First-principles data

Formula; Case; Functional; Remark; Result
gaseous GaMe2(SH); name: dimethyl(sulfanyl)gallium; binary-encounter-Bethe (BEB) theory on G0W0 levels//ωB97X-D3(BJ); this method missed its lab check; maximum total ionisation cross section by electron impact 13.9 Å²
gaseous SiH3(OtBu); name: (tert-butoxy)silane; binary-encounter-Bethe (BEB) theory on G0W0 levels//ωB97X-D3(BJ); this method missed its lab check; maximum total ionisation cross section by electron impact 17.3 Å²
gaseous IrF5; name: iridium pentafluoride; binary-encounter-Bethe (BEB) theory on G0W0 levels//ωB97X-D3(BJ); not checked against measurements; "maximum total ionisation cross section by electron impact 10.8 Å²; electron kinetic energy at the ionisation cross-section peak (E_peak) 114 eV"
gaseous BCl2(iPr-amd); name: dichloro(N,N'-diisopropylacetamidinato)borane; binary-encounter-Bethe (BEB) theory on Hartree-Fock orbitals with an ωB97M-V threshold; this method missed its lab check; maximum total ionisation cross section by electron impact 31.3 Å²
gaseous GeH2(NMe3); name: dihydrido(trimethylamine)germanium; binary-encounter-Bethe (BEB) theory on Hartree-Fock orbitals with an ωB97M-V threshold; this method missed its lab check; maximum total ionisation cross section by electron impact 15.2 Å²
gaseous VCl3(OEt); name: trichloro(ethoxo)vanadium; binary-encounter-Bethe (BEB) theory on G0W0 levels//ωB97X-D3(BJ); not checked against measurements; "maximum total ionisation cross section by electron impact 20.8 Å²; electron kinetic energy at the ionisation cross-section peak (E_peak) 76 eV"
gaseous BF2Cl; name: chlorodifluoroborane; binary-encounter-Bethe (BEB) theory on G0W0 levels//ωB97X-D3(BJ); this method missed its lab check; maximum total ionisation cross section by electron impact 6.65 Å²
gaseous SiClI2; name: chlorodiiodosilyl radical; binary-encounter-Bethe (BEB) theory on G0W0 levels//ωB97X-D3(BJ); this method missed its lab check; maximum total ionisation cross section by electron impact 17.7 Å²
gaseous TeMe(SMe); name: (methanethiolato)(methyl)tellurium; binary-encounter-Bethe (BEB) theory on G0W0 levels//ωB97X-D3(BJ); this method missed its lab check; maximum total ionisation cross section by electron impact 16.4 Å²
gaseous As4; name: tetraarsenic; binary-encounter-Bethe (BEB) theory on G0W0 levels//ωB97X-D3(BJ); this method missed its lab check; maximum total ionisation cross section by electron impact 17.9 Å²
gaseous W(CO)2; name: dicarbonyltungsten; binary-encounter-Bethe (BEB) theory on G0W0 levels//ωB97X-D3(BJ); not checked against measurements; "maximum total ionisation cross section by electron impact 13.7 Å²; electron kinetic energy at the ionisation cross-section peak (E_peak) 72 eV"
gaseous SnMe(OH)3; name: trihydroxo(methyl)tin; binary-encounter-Bethe (BEB) theory on Hartree-Fock orbitals with an ωB97M-V threshold; this method missed its lab check; maximum total ionisation cross section by electron impact 11.1 Å²
gaseous AsH(tBu); name: (tert-butyl)hydridoarsenic; binary-encounter-Bethe (BEB) theory on Hartree-Fock orbitals with an ωB97M-V threshold; this method missed its lab check; maximum total ionisation cross section by electron impact 15.0 Å²
gaseous NbCl5(AsH3); name: (arsine)pentachloroniobium; binary-encounter-Bethe (BEB) theory on G0W0 levels//ωB97X-D3(BJ); not checked against measurements; "maximum total ionisation cross section by electron impact 27.4 Å²; electron kinetic energy at the ionisation cross-section peak (E_peak) 66 eV"
gaseous NbF2Cl3; name: trichlorodifluoroniobium; binary-encounter-Bethe (BEB) theory on G0W0 levels//ωB97X-D3(BJ); not checked against measurements; "maximum total ionisation cross section by electron impact 15.8 Å²; electron kinetic energy at the ionisation cross-section peak (E_peak) 82 eV"
gaseous NbOCl; name: chlorooxoniobium; binary-encounter-Bethe (BEB) theory on G0W0 levels//ωB97X-D3(BJ); not checked against measurements; "maximum total ionisation cross section by electron impact 10.6 Å²; electron kinetic energy at the ionisation cross-section peak (E_peak) 72 eV"
gaseous CoCp(SMe2); name: (cyclopentadienyl)(dimethyl sulfide)cobalt; binary-encounter-Bethe (BEB) theory on Hartree-Fock orbitals with an ωB97M-V threshold; not checked against measurements; "maximum total ionisation cross section by electron impact 23.7 Å²; electron kinetic energy at the ionisation cross-section peak (E_peak) 79 eV"
gaseous SnH3(hmds); name: (bis(trimethylsilyl)amido)trihydridotin; binary-encounter-Bethe (BEB) theory on G0W0 levels//ωB97X-D3(BJ); this method missed its lab check; maximum total ionisation cross section by electron impact 33.8 Å²
gaseous GeH3F; name: fluorogermane; binary-encounter-Bethe (BEB) theory on G0W0 levels//ωB97X-D3(BJ); this method missed its lab check; maximum total ionisation cross section by electron impact 5.29 Å²
gaseous FeBr2(CO)4; name: dibromotetracarbonyliron; binary-encounter-Bethe (BEB) theory on G0W0 levels//ωB97X-D3(BJ); not checked against measurements; "maximum total ionisation cross section by electron impact 23.3 Å²; electron kinetic energy at the ionisation cross-section peak (E_peak) 83 eV"
gaseous Lu(OH)3; name: trihydroxolutetium; binary-encounter-Bethe (BEB) theory on G0W0 levels//ωB97X-D3(BJ); not checked against measurements; "maximum total ionisation cross section by electron impact 10.2 Å²; electron kinetic energy at the ionisation cross-section peak (E_peak) 102 eV"
gaseous SeOF3; name: trifluorooxoselenium; binary-encounter-Bethe (BEB) theory on Hartree-Fock orbitals with an ωB97M-V threshold; this method missed its lab check; maximum total ionisation cross section by electron impact 6.63 Å²
gaseous SnCl(NH2); name: amidochlorotin; binary-encounter-Bethe (BEB) theory on Hartree-Fock orbitals with an ωB97M-V threshold; this method missed its lab check; maximum total ionisation cross section by electron impact 9.83 Å²
gaseous PCl2(OEt); name: dichloro(ethoxy)phosphine; binary-encounter-Bethe (BEB) theory on Hartree-Fock orbitals with an ωB97M-V threshold; this method missed its lab check; maximum total ionisation cross section by electron impact 15.3 Å²